Computed values

ordered Na2Ba0.25Sr0.75 [P3m1]
functional: DFT-r2SCAN
Ba 5p orbital occupancy per atom: 6.0
EF-referenced center of mass of the occupied Ba 5p partial DOS: -15.00 eV

AgAu7In2Sb2 [C2/m]
functional: DFT-r2SCAN
In 5p orbital occupancy per atom: 2.0
EF-referenced center of mass of the occupied In 5p partial DOS: -3.56 eV
Sb 5s orbital occupancy per atom: 1.8
EF-referenced center of mass of the occupied Sb 5s partial DOS: -9.16 eV
Sb 5p orbital occupancy per atom: 3.3
EF-referenced center of mass of the occupied Sb 5p partial DOS: -3.33 eV

Y8Sb3PTe4 [R-3m]
functional: r2SCAN+rVV10
Y 4d orbital occupancy per atom: 2.1
Sb 5s orbital occupancy per atom: 1.5
EF-referenced center of mass of the occupied Sb 5s partial DOS: -9.98 eV
Sb 5p orbital occupancy per atom: 3.9
EF-referenced center of mass of the occupied Sb 5p partial DOS: -3.04 eV
P 3p orbital occupancy per atom: 4.0

C17H17N3O2 [P-1]
functional: r2SCAN+rVV10
N 2p orbital occupancy per atom: 2.8
N 2p-band center vs. VBM (occupied states): -5.59 eV

YAg2SbS4 [P2/m]
functional: DFT-r2SCAN
S 3p orbital occupancy per atom: 4.8
S 3p-band center vs. VBM (occupied states): -3.51 eV

SrAsS3 [P21/c]
functional: r2SCAN+rVV10
As 4s orbital occupancy per atom: 1.4
As 4s-band center vs. VBM (occupied states): -12.34 eV
As 4p orbital occupancy per atom: 2.9
S 3p orbital occupancy per atom: 4.8
S 3p-band center vs. VBM (occupied states): -1.81 eV

Na2SnBr6 [P-31m]
functional: r2SCAN+rVV10
Sn 5s orbital occupancy per atom: 1.2
Sn 5s-band center vs. VBM (occupied states): -7.06 eV
Sn 5p orbital occupancy per atom: 1.9
Br 4p orbital occupancy per atom: 5.4
Br 4p-band center vs. VBM (occupied states): -1.14 eV

Na4La3YTe8 [R-3m]
functional: r2SCAN+rVV10
Te 5p orbital occupancy per atom: 4.8
Te 5p-band center vs. VBM (occupied states): -1.42 eV

Mg2Hg2SF6 [Fd-3m]
functional: DFT-r2SCAN
Hg 5d orbital occupancy per atom: 9.9
Hg 5d-band center vs. VBM (occupied states): -4.89 eV
S 3p orbital occupancy per atom: 4.8
S 3p-band center vs. VBM (occupied states): -3.16 eV
F 2p orbital occupancy per atom: 5.8
F 2p-band center vs. VBM (occupied states): -1.69 eV

Ag5AuGa2 [Immm]
functional: DFT-r2SCAN
Ag 4d orbital occupancy per atom: 9.8
EF-referenced center of mass of the occupied Ag 4d partial DOS: -5.09 eV
Au 5d orbital occupancy per atom: 9.7
EF-referenced center of mass of the occupied Au 5d partial DOS: -4.53 eV
Ga 4s orbital occupancy per atom: 1.4
EF-referenced center of mass of the occupied Ga 4s partial DOS: -6.44 eV

YZr3Al8 [R3m]
functional: DFT-r2SCAN
Y 4d orbital occupancy per atom: 2.3
EF-referenced center of mass of the occupied Y 4d partial DOS: -2.08 eV
Zr 4d orbital occupancy per atom: 3.2
EF-referenced center of mass of the occupied Zr 4d partial DOS: -1.74 eV
Al 3p orbital occupancy per atom: 2.3
EF-referenced center of mass of the occupied Al 3p partial DOS: -3.62 eV

potassium pentachlorooxomolybdate(V) [Pnma]
functional: r2SCAN+U+rVV10
Cl 3p orbital occupancy per atom: 5.5
Cl 3p-band center vs. VBM (occupied states): -1.59 eV

Zr6RhIn2 [P-62m]
functional: DFT-r2SCAN
Zr 4d orbital occupancy per atom: 3.0
EF-referenced center of mass of the occupied Zr 4d partial DOS: -1.49 eV
Rh 4d orbital occupancy per atom: 8.2
EF-referenced center of mass of the occupied Rh 4d partial DOS: -3.33 eV
In 5s orbital occupancy per atom: 1.2
EF-referenced center of mass of the occupied In 5s partial DOS: -5.87 eV

ordered BeTe0.5Se0.5 [P-4m2]
functional: DFT-r2SCAN
Te 5s orbital occupancy per atom: 1.4
Te 5s-band center vs. VBM (occupied states): -11.11 eV
Te 5p orbital occupancy per atom: 4.1
Te 5p-band center vs. VBM (occupied states): -2.62 eV
Se 4p orbital occupancy per atom: 4.3
Se 4p-band center vs. VBM (occupied states): -3.35 eV

SrLa4Si3O13 [P63]
functional: DFT-r2SCAN
O 2p orbital occupancy per atom: 5.0
O 2p-band center vs. VBM (occupied states): -2.09 eV

TiTaIrPt [I-4m2]
functional: DFT-r2SCAN
Ti 3d orbital occupancy per atom: 2.9
EF-referenced center of mass of the occupied Ti 3d partial DOS: -2.11 eV
Ta 5d orbital occupancy per atom: 4.0
EF-referenced center of mass of the occupied Ta 5d partial DOS: -2.95 eV
Ir 5d orbital occupancy per atom: 7.9
EF-referenced center of mass of the occupied Ir 5d partial DOS: -3.45 eV